Calculated properties

* Sr3Co2O5Cl2 (space group Immm): r2SCAN+U+rVV10 magnetization M 0.0 μB per atom